DFT results

crystal  space group  method  direct absorption onset at α = 1 μm⁻¹ [eV]  calculated excess of the optical onset over the energy gap [eV]  direct absorption onset at α = 10 μm⁻¹ [eV]  direct contribution to the absorption coefficient at 589 nm [per μm]  ideal solar cell efficiency for a 0.5 μm thick absorber with direct absorption only [%]
orthorhombic GdCl3  Cmcm, orthorhombic  r²SCAN+rVV10 shifted to the HSE06 gap  4.84  0.28  5.51  0.00  0.0
monoclinic C8H16N2NiS2  C2/c, monoclinic  r²SCAN+rVV10 shifted to the HSE06 gap  3.71  0.06  4.90  0.00  0.4
rhombohedral CdCrF6  R-3, rhombohedral  r²SCAN+U shifted to the HSE06 gap  3.25  0.11  5.10  0.00  1.5
trigonal FeTiSbO6  P-31c, trigonal  r²SCAN+U shifted to the HSE06 gap  3.50  0.13  3.60  0.00  1.3
(CO2)(Cl2)  C2/m  r²SCAN+rVV10 shifted to the HSE06 gap  4.76  0.17  6.92  0.00  0.0
tetragonal PF5  I4/m, tetragonal  r²SCAN+rVV10 shifted to the HSE06 gap  9.80  0.82  10.20  0.00  0.0
12R-PbI2  R-3m, rhombohedral  r²SCAN+rVV10 shifted to the HSE06 gap  3.25  0.31  3.77  0.00  3.1
triclinic AgC3N2H6S  P-1, triclinic  r²SCAN+rVV10 shifted to the HSE06 gap  4.75  0.34  5.00  0.00  0.0
rhombohedral KCo2CrCl8  R-3, rhombohedral  r²SCAN+U+rVV10 shifted to the HSE06 gap  3.02  0.03  3.28  0.00  4.2
tetragonal FrRa2Cr2F11  I4/mmm, tetragonal  r²SCAN+U shifted to the HSE06 gap  6.87  1.01  6.91  0.00  0.0
melilite-type Ba2CdGe2O7  -  r²SCAN shifted to the HSE06 gap  4.79  0.18  5.48  0.00  0.0
C30H18O6  P-1  r²SCAN+rVV10 shifted to the HSE06 gap  2.97  0.02  3.10  0.00  4.9